Relaxed structures from a DFT study of these cases:
- As on Ga's site with added H near the interface of Al2O3 on cation-terminated In0.5Ga0.5As(001)
- As on Ga's site near the interface of Al2O3 on cation-terminated In0.5Ga0.5As(001)

They can include metastable forms and reference structures, such as a clean host or a free molecule. Learned potentials proposed many of the starting structures, and made any amorphous part.

A periodic cell (Al58As49Ga27H3In28O98, charge -1), relaxed in r2SCAN:
263
Lattice="11.849 0 0 0 11.7451 0 0.4268 0.5867 31.418" pbc="T T T"
In 6.527 5.653 0.029
In 0.502 0.098 0.11
Ga 9.082 3.135 0.091
O 7.878 10.586 0.154
Ga 2.685 3.315 0.261
In 11.42 6.61 0.285
In 6.131 0.054 0.488
Ga 2.927 9.15 0.867
Ga 8.975 9.268 0.878
As 4.396 4.743 1.505
As 7.654 1.811 1.652
As 10.254 4.7 1.65
As 1.699 1.673 1.84
As 1.554 7.454 1.821
As 7.534 7.463 1.756
As 10.561 10.767 1.89
As 4.424 10.615 2.02
In 11.889 3.208 3.128
In 5.926 3.262 3.08
Ga 9.025 0.357 3.222
Ga 3.102 6.065 3.19
Ga 8.885 6.058 3.247
In 6.002 8.949 3.302
In 0.093 9.096 3.327
Ga 3.006 0.333 3.409
As 1.691 4.616 4.619
As 7.643 10.53 4.609
As 4.465 1.784 4.706
As 10.311 1.817 4.707
As 7.522 4.616 4.687
As 10.301 7.55 4.66
As 4.335 7.568 4.722
As 1.689 10.532 4.794
In 6.024 0.216 6.126
In 0.089 6.095 6.113
Ga 8.963 9.056 6.12
In 11.881 0.285 6.177
Ga 3.032 3.191 6.151
Ga 8.913 3.196 6.178
In 5.975 6.117 6.179
Ga 3.031 9.056 6.227
As 1.667 1.733 7.616
As 7.579 1.69 7.615
As 4.376 4.64 7.619
As 10.324 4.641 7.588
As 1.647 7.572 7.613
As 7.583 7.623 7.592
As 4.415 10.53 7.63
As 10.299 10.51 7.602
Ga 8.963 6.128 9.026
Ga 3.011 0.241 9.09
Ga 8.93 0.216 9.091
In 5.969 3.155 9.086
In 11.886 3.159 9.111
Ga 3.011 6.104 9.066
In 11.893 9.038 9.085
In 6.01 9.08 9.124
As 10.279 1.681 10.54
As 1.632 4.678 10.531
As 7.599 4.664 10.467
As 10.334 7.517 10.527
As 4.39 7.55 10.508
As 1.604 10.539 10.538
As 4.381 1.691 10.553
As 7.607 10.51 10.594
Ga 2.987 9.017 11.913
Ga 2.974 3.176 11.953
Ga 8.871 3.166 11.987
In 6 6.079 11.979
Ga 9.045 9.004 12.018
In 6.099 0.372 12.072
In 11.915 6.097 12.093
In 11.728 11.855 12.086
As 1.494 1.779 13.346
As 4.388 10.48 13.275
As 4.369 4.627 13.431
As 7.658 7.465 13.449
As 10.336 4.558 13.514
As 1.674 7.62 13.516
As 7.781 1.693 13.564
As 10.088 10.498 13.602
Ga 2.882 11.945 14.538
In 6.045 9.064 14.742
In 6.126 3.239 14.797
Ga 3.076 6.118 14.895
In 11.764 9.03 14.913
Ga 9.002 6.005 14.994
In 11.844 3.085 15.123
As 7.653 10.928 15.757
As 4.399 1.52 15.923
As 1.557 10.704 16.173
As 4.518 7.588 16.337
As 1.775 4.654 16.405
As 10.28 1.435 16.462
As 7.667 4.53 16.555
As 10.345 7.455 16.577
As 5.51 11.348 17.037
Ga 8.56 9.114 17.141
Ga 2.921 9.121 17.352
Ga 3.1 2.875 17.548
In 6.448 6.497 17.757
In 0.39 0.589 17.978
Ga 9.191 2.916 18.012
O 1.575 7.97 18.119
In 0.469 6.186 18.169
O 7.383 8.306 18.376
O 1.713 2.148 18.608
In 5.996 1.457 18.701
O 4.528 3.241 18.835
H 8.384 11.372 18.766
O 8.136 1.612 19.032
H 9.753 3.955 19.029
O 2.768 10.054 19.066
O 8.649 10.506 19.147
O 3.433 5.897 19.496
Al 1.369 8.972 19.529
O 0.745 4.666 19.726
Al 4.682 4.761 19.742
O 4.175 0.765 19.781
O 6.134 5.803 19.775
Al 7.111 9.334 19.801
O 11.527 9.383 19.803
Al 1.167 3.004 20.039
O 5.588 10.081 19.999
O 11.735 11.817 19.993
Al 10.29 10.712 20.149
Al 3.996 10.787 20.151
O 11.789 7 20.434
Al 8.153 1.512 20.832
Al 4.236 2.208 20.809
O 6.316 2.18 20.811
O 11.512 2.547 20.851
Al 3.146 6.783 20.923
O 2.296 8.287 20.898
O 2.587 2.982 21.128
O 9.663 0.517 21.183
Al 0.47 5.561 21.196
O 7.266 8.162 21.172
Al 6.235 6.701 21.332
Al 11.03 8.363 21.292
O 9.581 9.527 21.292
O 4.792 3.964 21.361
O 8.61 3.131 21.571
Al 11.507 0.882 21.653
O 3.16 10.619 21.816
Al 6.735 3.68 21.902
Al 10.354 3.328 21.98
O 2.136 5.688 21.965
O 4.58 6.913 21.954
O 7.421 11.959 21.952
O 11.006 4.955 22.238
O 4.327 1.174 22.333
O 1.301 0.962 22.439
O 6.942 5.426 22.356
Al 2.183 9.218 22.412
Al 3.04 4.143 22.463
O 9.951 7.435 22.478
Al 8.531 8.555 22.458
O 0.369 9.068 22.501
Al 6.019 0.995 22.685
Al 9.053 11.518 22.845
Al 2.858 12.021 22.936
O 10.926 11.452 23.05
O 11.057 2.358 23.289
O 6.546 2.645 23.318
Al 10.32 6.069 23.497
O 1.636 3.778 23.643
O 2.909 8.111 23.614
O 8.621 9.96 23.636
O 4.19 4.771 23.675
Al 1.088 2.087 23.837
Al 3.852 6.584 23.766
O 7.647 7.696 23.816
Al 11.859 10.224 23.815
O 8.896 1.185 23.975
Al 7.304 5.997 24.03
O 1.845 10.365 24.062
O 8.989 5.198 24.24
O 2.802 1.279 24.437
O 6.253 12.183 24.423
O 11.791 6.389 24.455
Al 7.381 1.792 24.603
O 5.32 6.823 24.71
Al 1.211 5.139 24.755
Al 10.353 1.715 24.94
Al 8.224 8.946 25.075
Al 2.449 8.993 25.079
Al 5.056 4.676 25.237
O 6.821 4.784 25.222
O 2.673 5.958 25.249
O 11.067 9.57 25.238
O 12.124 1.494 25.278
O 6.402 9.552 25.38
O 9.514 7.58 25.548
Al 8.563 4.166 25.721
Al 11.442 7.788 25.714
O 10.268 3.391 25.817
Al 3.731 1.475 25.931
Al 5.44 8.167 25.877
Al 6.139 11.219 25.91
O 4.653 3.048 25.968
O 7.864 2.542 26.06
O 1.29 8.335 26.203
O 3.774 8.768 26.197
O 9.784 0.523 26.305
O 1.068 4.327 26.333
O 4.624 11.815 26.567
O 8.628 9.723 26.67
Al 10.324 10.527 26.696
Al 0.788 1.064 26.871
O 4.562 5.384 26.896
Al 2.657 5.126 27.031
Al 11.456 3.677 27.121
O 11.172 6.585 27.061
Al 9.406 6.675 27.057
O 6.606 7.482 27.068
O 12.142 11.186 27.063
O 2.437 1.505 27.171
O 6.998 12.068 27.244
O 8.722 5.083 27.253
Al 8.495 1.318 27.404
Al 2.642 8.113 27.589
Al 4.887 3.687 27.741
O 11.581 2.075 27.894
O 1.949 6.476 27.982
Al 7.658 8.867 28.02
Al 5.626 6.36 28.128
O 3.142 3.838 28.224
O 10.852 9.467 28.202
O 4.199 7.579 28.4
O 6.071 9.727 28.405
Al 5.453 12.127 28.384
O 4.95 2.113 28.469
O 8.742 2.712 28.531
O 6.272 4.651 28.486
Al 12.141 6.223 28.462
O 8.888 7.495 28.46
Al 0.412 10.405 28.611
Al 8.011 4.265 28.73
O 11.776 4.512 28.709
O 2.012 9.539 28.676
Al 3.12 1.982 28.802
O 9.282 12.104 28.87
O 3.751 11.927 29.18
Al 10.668 1.366 29.275
Al 5.225 8.588 29.422
Al 10.01 8.5 29.46
O 8.463 9.546 29.489
O 6.222 7.146 29.736
O 11.466 7.218 29.677
O 11.822 11.744 29.731
Al 3.059 10.489 29.775
Al 8.111 11.195 29.815
O 1.728 2.138 29.926
O 6.542 12.033 29.853
Al 0.654 3.546 30.051
O 8.335 4.785 30.437
O 10.911 2.673 30.573
O 4.214 9.392 30.583
H 4.116 3.214 30.69
O 1.517 4.663 31.077
O 10.445 8.812 31.183
O 2.156 10.761 31.252

A periodic cell (Al58As49Ga27H3In28O98, charge -1), relaxed in r2SCAN:
263
Lattice="11.849 0 0 0 11.7451 0 0.4268 0.5867 31.418" pbc="T T T"
In 6.533 5.645 0.033
In 0.502 0.097 0.11
Ga 9.086 3.128 0.089
O 7.877 10.584 0.151
Ga 2.686 3.313 0.26
In 11.425 6.604 0.285
In 6.131 0.054 0.48
Ga 2.928 9.154 0.87
Ga 8.977 9.267 0.872
As 4.394 4.745 1.506
As 7.651 1.812 1.649
As 10.252 4.7 1.65
As 1.697 1.676 1.84
As 1.553 7.458 1.823
As 7.535 7.465 1.754
As 10.558 10.77 1.888
As 4.425 10.621 2.019
In 11.889 3.212 3.127
In 5.924 3.265 3.079
Ga 9.023 0.361 3.219
Ga 3.101 6.07 3.189
Ga 8.884 6.063 3.246
In 6.003 8.954 3.298
In 0.09 9.101 3.326
Ga 3.005 0.338 3.409
As 1.687 4.624 4.619
As 7.639 10.539 4.608
As 4.461 1.792 4.707
As 10.306 1.825 4.704
As 7.517 4.623 4.684
As 4.332 7.577 4.719
As 10.296 7.558 4.662
As 1.684 10.54 4.793
In 6.021 0.225 6.126
In 0.085 6.104 6.112
Ga 8.957 9.069 6.12
In 11.876 0.294 6.173
Ga 3.028 3.201 6.151
Ga 8.909 3.206 6.174
In 5.97 6.126 6.174
Ga 3.027 9.066 6.224
As 1.659 1.746 7.614
As 7.572 1.705 7.613
As 4.369 4.654 7.619
As 10.316 4.654 7.587
As 1.641 7.585 7.611
As 7.572 7.636 7.588
As 4.407 10.542 7.629
As 10.292 10.528 7.602
Ga 8.953 6.146 9.019
Ga 8.924 0.24 9.092
Ga 3.002 0.254 9.086
In 5.964 3.172 9.084
In 11.879 3.172 9.109
Ga 3.003 6.119 9.066
In 6 9.091 9.123
In 11.888 9.055 9.08
As 4.371 1.708 10.545
As 10.269 1.708 10.547
As 1.621 4.695 10.53
As 7.587 4.689 10.467
As 10.324 7.537 10.517
As 4.372 7.569 10.512
As 1.592 10.558 10.539
As 7.599 10.527 10.585
Ga 2.962 3.188 11.947
Ga 2.967 9.035 11.92
Ga 8.863 3.207 11.995
In 5.982 6.099 11.981
Ga 9.041 9.029 12.007
In 6.088 0.386 12.058
In 11.896 6.116 12.085
In 11.715 11.874 12.086
As 1.478 1.801 13.344
As 4.378 10.497 13.273
As 4.35 4.643 13.429
As 7.649 7.497 13.433
As 7.776 1.706 13.546
As 10.321 4.611 13.541
As 1.629 7.647 13.522
As 10.074 10.519 13.602
Ga 2.867 11.959 14.527
In 6.07 9.109 14.73
In 6.113 3.237 14.774
Ga 3.013 6.117 14.872
Ga 8.992 6.095 15.012
In 11.72 9.049 14.952
In 11.836 3.115 15.125
As 7.627 10.987 15.76
As 4.37 1.547 15.908
As 1.548 10.72 16.17
As 4.484 7.604 16.279
As 1.746 4.685 16.432
As 10.271 1.47 16.459
As 7.698 4.521 16.504
As 10.261 7.549 16.678
As 5.502 11.416 17.034
Ga 2.896 9.126 17.349
Ga 8.663 9.422 17.351
Ga 3.106 2.904 17.55
In 6.313 6.342 17.675
H 6.227 8.874 17.857
In 0.383 0.617 17.956
Ga 9.226 2.974 18.023
O 1.573 7.973 18.129
In 0.411 6.216 18.205
O 6.985 8.445 18.296
O 1.727 2.156 18.608
In 6.034 1.486 18.709
O 4.578 3.273 18.777
O 8.121 1.798 19.047
H 9.835 4.062 18.963
O 2.789 10.047 19.07
O 8.702 10.184 19.131
O 3.466 5.888 19.498
Al 1.381 8.977 19.541
O 0.771 4.66 19.74
O 4.166 0.786 19.773
Al 4.703 4.74 19.757
O 6.157 5.793 19.753
O 11.531 9.345 19.826
Al 7.171 9.441 19.891
O 11.724 11.769 19.931
Al 1.188 2.999 20.047
O 5.614 10.135 20.054
Al 10.243 10.652 20.087
Al 4.003 10.809 20.159
O 11.791 6.984 20.455
Al 8.184 1.493 20.812
O 11.531 2.515 20.846
O 6.315 2.113 20.854
Al 4.255 2.175 20.858
Al 3.173 6.777 20.92
O 2.308 8.273 20.899
O 9.68 0.495 21.134
O 2.612 2.977 21.138
O 7.332 8.151 21.141
Al 0.492 5.551 21.209
Al 6.271 6.696 21.312
Al 11.054 8.363 21.327
O 4.831 3.934 21.358
O 9.64 9.583 21.413
Al 11.527 0.822 21.588
O 8.626 3.11 21.579
O 3.154 10.611 21.809
Al 6.765 3.652 21.91
O 4.615 6.914 21.943
O 7.456 11.904 21.921
Al 10.373 3.302 21.982
O 2.164 5.688 21.972
O 11.023 4.934 22.233
O 6.965 5.412 22.339
O 1.308 0.949 22.417
O 4.345 1.127 22.354
Al 2.204 9.205 22.414
Al 3.04 4.134 22.48
O 9.963 7.414 22.482
Al 8.559 8.546 22.488
O 0.399 9.045 22.531
Al 6.056 0.961 22.654
Al 9.092 11.458 22.808
O 10.959 11.447 23.028
Al 2.854 12 22.952
O 11.068 2.376 23.313
O 6.572 2.614 23.319
Al 10.335 6.041 23.49
O 1.636 3.771 23.64
O 2.934 8.108 23.619
O 4.206 4.765 23.666
O 8.619 9.945 23.673
Al 1.07 2.076 23.82
Al 3.861 6.575 23.76
O 7.643 7.678 23.812
Al 11.879 10.225 23.822
O 8.925 1.139 23.949
Al 7.328 5.973 24.017
O 1.87 10.37 24.068
O 9.002 5.178 24.235
O 2.795 1.289 24.429
O 6.283 12.144 24.4
O 11.796 6.375 24.456
Al 7.415 1.745 24.583
O 5.313 6.803 24.726
Al 1.213 5.125 24.759
Al 10.358 1.697 24.933
Al 8.214 8.929 25.092
Al 2.46 8.988 25.084
Al 5.062 4.69 25.241
O 6.829 4.775 25.216
O 2.68 5.939 25.247
O 11.075 9.565 25.237
O 12.127 1.463 25.27
O 6.397 9.531 25.391
O 9.511 7.571 25.551
Al 8.567 4.146 25.718
Al 11.443 7.78 25.711
O 10.271 3.374 25.824
Al 3.729 1.481 25.92
Al 5.438 8.148 25.89
Al 6.14 11.207 25.897
O 7.876 2.514 26.038
O 4.646 3.057 25.966
O 1.294 8.324 26.198
O 3.776 8.759 26.21
O 9.785 0.509 26.305
O 1.07 4.314 26.335
O 4.627 11.818 26.545
O 8.627 9.708 26.683
Al 10.323 10.514 26.697
Al 0.791 1.05 26.866
O 4.564 5.383 26.907
Al 2.659 5.116 27.032
Al 11.458 3.663 27.122
O 11.173 6.578 27.06
Al 9.407 6.663 27.059
O 6.606 7.469 27.08
O 12.145 11.174 27.067
O 2.438 1.5 27.165
O 8.722 5.07 27.249
O 6.997 12.053 27.239
Al 8.495 1.304 27.397
Al 2.643 8.103 27.595
Al 4.887 3.682 27.741
O 11.586 2.062 27.894
O 1.949 6.466 27.981
Al 7.659 8.853 28.029
Al 5.624 6.351 28.14
O 3.142 3.83 28.227
O 10.854 9.455 28.204
O 4.197 7.57 28.413
O 6.074 9.716 28.415
Al 5.455 12.12 28.374
O 4.951 2.105 28.464
O 8.732 2.701 28.523
O 6.272 4.642 28.492
Al 12.141 6.213 28.46
O 8.89 7.481 28.466
Al 0.411 10.394 28.615
Al 8.011 4.256 28.729
O 11.775 4.502 28.708
O 2.011 9.527 28.682
Al 3.12 1.973 28.796
O 9.282 12.094 28.869
O 3.752 11.916 29.167
Al 10.67 1.352 29.273
Al 5.225 8.581 29.432
Al 10.013 8.489 29.463
O 8.466 9.534 29.497
O 6.223 7.138 29.746
O 11.468 7.207 29.678
O 11.821 11.733 29.736
Al 3.061 10.482 29.774
Al 8.109 11.185 29.811
O 6.541 12.028 29.847
O 1.732 2.129 29.925
Al 0.657 3.537 30.048
O 8.339 4.777 30.435
O 10.911 2.663 30.57
O 4.215 9.388 30.589
H 4.12 3.212 30.693
O 1.517 4.656 31.075
O 10.452 8.808 31.184
O 2.161 10.763 31.252

A periodic cell (Al58As49Ga27H3In28O98, charge +1), relaxed in HSE06:
263
Lattice="11.849 0 0 0 11.7451 0 0.4268 0.5867 31.418" pbc="T T T"
In 6.516 5.627 0.014
In 0.503 0.09 0.066
Ga 9.088 3.121 0.075
O 7.88 10.571 0.129
Ga 2.67 3.288 0.223
In 11.424 6.594 0.266
In 6.15 0.035 0.464
Ga 2.932 9.143 0.838
Ga 8.975 9.25 0.837
As 4.412 4.704 1.508
As 10.278 4.683 1.65
As 7.668 1.784 1.655
As 7.55 7.435 1.75
As 1.71 1.645 1.824
As 1.561 7.443 1.814
As 10.58 10.737 1.864
As 4.452 10.592 2.009
In 0.073 3.193 3.103
In 5.953 3.241 3.067
Ga 9.059 0.329 3.196
Ga 8.914 6.042 3.235
Ga 3.129 6.052 3.163
In 6.03 8.932 3.281
In 0.112 9.087 3.307
Ga 3.04 0.32 3.388
As 1.723 4.6 4.617
As 7.682 10.502 4.609
As 4.503 1.77 4.712
As 10.356 1.785 4.69
As 7.55 4.592 4.685
As 10.339 7.537 4.671
As 4.37 7.551 4.715
As 1.717 10.514 4.787
In 6.094 0.216 6.098
Ga 3.074 3.188 6.147
Ga 8.955 3.16 6.14
In 0.138 6.085 6.095
Ga 8.999 9.036 6.122
In 0.085 0.279 6.156
In 6.008 6.103 6.151
Ga 3.073 9.042 6.204
As 1.719 1.718 7.633
As 7.624 1.692 7.641
As 4.431 4.639 7.638
As 10.381 4.587 7.557
As 1.697 7.556 7.622
As 7.62 7.578 7.606
As 4.499 10.517 7.596
As 10.349 10.519 7.611
Ga 3.136 0.241 9.039
Ga 9.002 6.031 8.974
Ga 8.996 0.227 9.091
In 6.029 3.173 9.097
In 11.942 3.158 9.102
Ga 3.069 6.104 9.079
In 11.944 9.04 9.054
In 6.044 9.051 9.098
As 10.387 7.426 10.425
As 1.751 10.517 10.463
As 4.462 1.705 10.587
As 10.353 1.684 10.609
As 1.687 4.66 10.55
As 7.642 4.652 10.558
As 4.459 7.548 10.554
As 7.65 10.503 10.588
Ga 8.992 8.83 11.831
Ga 3.054 9.026 11.94
In 0.205 0.227 11.968
Ga 3.048 3.2 11.989
Ga 9.031 3.231 12.047
In 6.097 0.271 12.068
In 6.074 6.129 12.061
In 11.979 6.122 12.057
As 10.733 9.981 13.062
As 4.389 10.527 13.37
As 1.638 1.816 13.492
As 4.424 4.659 13.468
As 1.741 7.598 13.525
As 7.551 1.926 13.607
As 10.368 4.689 13.561
As 7.669 7.604 13.557
H 9.791 10.844 13.883
Ga 3.057 0.287 14.769
Ga 3.118 6.136 14.919
In 6.05 9.222 14.862
As 8.996 0.554 15.066
In 5.871 3.279 15.105
In 11.952 3.288 15.093
Ga 9.008 6.11 15.079
In 11.904 8.854 15.086
As 1.525 10.747 16.199
As 4.473 1.48 16.376
As 4.51 7.678 16.355
As 7.468 10.916 16.372
As 1.798 4.755 16.496
As 7.572 4.65 16.555
As 10.302 1.871 16.685
As 10.378 7.454 16.714
Ga 2.876 9.134 17.409
Ga 8.804 9.193 17.521
Ga 3.054 2.938 17.667
In 6.366 6.564 17.82
In 0.395 0.523 18.052
Ga 8.742 3.066 18.165
O 1.529 8.054 18.155
In 0.553 6.221 18.344
O 7.36 8.289 18.349
In 6.058 0.509 18.371
O 1.583 2.167 18.593
O 7.837 1.594 18.969
O 4.334 3.37 18.959
O 2.82 10.075 19.09
O 8.769 10.233 19.131
H 9.456 3.992 19.186
O 3.354 6.049 19.523
O 4.31 0.759 19.627
Al 1.37 9.025 19.603
O 5.744 10.341 19.683
O 0.721 4.655 19.782
Al 4.575 4.878 19.804
O 6.053 5.894 19.785
Al 7.233 9.371 19.769
O 11.526 9.387 19.848
O 11.653 11.818 19.966
Al 1.148 2.989 20.097
Al 10.211 10.687 20.16
Al 4.041 10.838 20.163
O 11.821 6.996 20.465
Al 4.373 2.293 20.62
Al 8.024 1.513 20.798
O 11.459 2.543 20.829
O 6.276 2.238 20.926
O 2.298 8.358 20.946
Al 3.106 6.84 21.015
O 9.582 0.522 21.14
O 2.606 2.969 21.099
O 7.209 8.249 21.177
Al 0.462 5.548 21.268
Al 11.032 8.372 21.339
O 4.759 4.061 21.386
Al 6.213 6.751 21.368
O 9.607 9.555 21.399
O 8.574 3.126 21.538
Al 11.429 0.898 21.674
O 3.209 10.65 21.803
Al 6.717 3.717 21.943
O 7.355 11.959 21.94
Al 10.304 3.323 21.969
O 2.128 5.69 22.001
O 4.566 6.95 21.987
O 4.315 1.223 22.196
O 10.967 4.944 22.252
O 1.268 0.958 22.397
O 6.937 5.469 22.359
Al 3.072 4.118 22.451
O 9.924 7.418 22.462
Al 8.52 8.574 22.488
O 0.367 9.074 22.52
Al 2.182 9.274 22.473
Al 5.993 1.111 22.64
Al 8.998 11.519 22.825
Al 2.883 12.124 22.839
O 10.884 11.452 23.026
O 11.028 2.324 23.247
O 6.531 2.713 23.381
Al 10.284 6.073 23.515
O 1.621 3.771 23.615
O 2.907 8.119 23.628
O 4.176 4.773 23.705
O 8.575 9.981 23.659
Al 1.07 2.083 23.809
Al 3.834 6.582 23.824
O 7.633 7.71 23.819
Al 11.831 10.239 23.815
O 8.86 1.185 23.963
Al 7.266 6.02 24.057
O 1.82 10.351 24.059
O 8.955 5.204 24.245
O 6.194 0.475 24.393
O 2.81 1.298 24.377
O 11.776 6.385 24.441
Al 7.354 1.79 24.616
Al 1.203 5.136 24.735
O 5.326 6.842 24.72
Al 10.327 1.701 24.922
Al 2.428 8.996 25.09
Al 8.203 8.956 25.089
O 12.107 1.481 25.243
Al 5.058 4.632 25.243
O 6.81 4.793 25.243
O 2.652 5.966 25.25
O 11.05 9.57 25.234
O 6.387 9.562 25.397
O 9.504 7.574 25.537
Al 8.551 4.162 25.715
Al 11.431 7.789 25.707
O 10.259 3.382 25.786
Al 3.715 1.464 25.899
Al 5.427 8.179 25.897
Al 6.109 11.238 25.873
O 4.646 3.024 25.97
O 7.861 2.538 26.066
O 1.274 8.331 26.207
O 3.755 8.772 26.201
O 9.772 0.516 26.287
O 1.057 4.325 26.309
O 4.604 11.816 26.553
O 8.625 9.71 26.682
Al 10.312 10.521 26.697
Al 0.762 1.063 26.844
O 4.551 5.362 26.889
Al 2.643 5.117 27.019
O 11.162 6.582 27.048
Al 9.399 6.665 27.046
O 2.416 1.492 27.133
Al 11.443 3.678 27.093
O 6.602 7.478 27.073
O 12.118 11.19 27.055
O 6.976 12.07 27.218
O 8.733 5.064 27.254
Al 8.485 1.304 27.385
Al 2.63 8.105 27.583
Al 4.871 3.674 27.737
O 11.573 2.081 27.874
O 1.945 6.467 27.976
Al 7.662 8.849 28.024
Al 5.623 6.34 28.112
O 3.123 3.821 28.205
O 10.853 9.461 28.202
Al 12.135 6.214 28.44
O 4.197 7.568 28.38
O 6.091 9.707 28.434
Al 5.442 12.13 28.365
O 4.932 2.108 28.476
O 8.778 2.69 28.534
O 6.274 4.629 28.469
O 8.889 7.478 28.456
Al 0.399 10.415 28.601
Al 8.014 4.238 28.718
O 11.775 4.505 28.685
O 1.995 9.538 28.669
Al 3.103 1.963 28.764
O 9.262 12.079 28.84
Al 10.62 1.387 29.238
O 3.742 11.913 29.15
Al 10.018 8.481 29.446
Al 5.221 8.563 29.412
O 8.473 9.52 29.498
O 6.194 7.109 29.742
O 11.47 7.194 29.672
Al 3.057 10.477 29.75
O 11.796 11.762 29.716
Al 8.094 11.168 29.783
O 6.538 12.033 29.84
O 1.735 2.13 29.917
Al 0.649 3.532 30.017
O 8.317 4.753 30.441
O 10.9 2.675 30.557
O 4.201 9.372 30.566
H 4.143 3.232 30.67
O 1.5 4.632 31.074
O 10.452 8.778 31.177
O 2.17 10.767 31.237
